Calculated properties

Q: What does DD-PBE0 + transition-state theory with r²SCAN prefactors give for V_O in low-density a-InGaZnO4 (5.53 g/cm³) (168-atom model no. 7) (remark: a learned potential made the glass; not checked against measurements)?
A: The activation energy Ea for diffusion of the defect with charge +2 between 100 and 400 °C is 1.74 eV and the base-10 logarithm of the diffusivity prefactor D0 in cm²/s in the +2 charge state, 100–400 °C is -0.6.

Q: What does rev-vdW-DF2 give for CH2C(C)CCHCHC on Ru(0001)?
A: The sum of net atomic Bader charges over the adsorbate is -1.38 e, the adsorbate-induced work function change, one adsorbate per 1.02 nm² is -0.66 eV and the highest-frequency harmonic mode of the adsorbate is 3115 cm^-1.

Task: estimate the PBEsol ΔSCF on r²SCAN+rVV10 geometries result for a C atom (bonded to H, N and C, and to Mo of the surface; one of 2 alike) of intact adsorbed imidazole on pristine Mo(110) (adsorbed at a surface density of 0.89 × 10¹⁴ per cm²) (remark: its lab check passed, but had no case like this).
Answer: Fermi-referenced C 1s XPS binding energy calibrated to a single measured peak 284.81 eV

Q: What does DD-PBE0 on HSE06 geometries give for the Al-F pair (Al_Si–F_i) in alpha-quartz SiO2 (charge +1, spin 1/2, about C1 symmetry, nucleus: Al with 4 O at 1.66 to 1.86 Å, part of the defect, 1.74 Å from the atom with the most spin) (remark: a lower, rearranged state exists; HSE06, which gave the structure, may spread the hole too far)?
A: The ²⁷Al CQ is -19.6 MHz and the ∫(ρ↑ − ρ↓) dV over the atom's Voronoi cell is -0.016 electrons.